Computed values

Mg2Cd8SeSTe8 in P1, at 6 GPa by r²SCAN → volume 29.6 Å^3/atom
Hf4O in Pm-3m by r²SCAN+rVV10 → volume 17.9 Å^3/atom
Pt3Rh3Al2 in Pmmm by MACE-MPA-0 (machine-learned potential) → volume 14.6 Å^3/atom
Cd4PdCa5 in P4/mmm by PBEsol → volume 25.5 Å^3/atom
Bi2Ge2O7 in Fd-3m by TM → volume 12.1 Å^3/atom
C8H6Te2 in P2_1/c by r²SCAN+D4 → volume 13.6 Å^3/atom
AgTi2 in Cmcm by EAM (force field) (remark: doubtful: it relaxed to a cell whose proportions differ from the given one's by over 8%) → volume 17.9 Å^3/atom
Ni6Pt2Co in C2/m by PBEsol → volume 11.5 Å^3/atom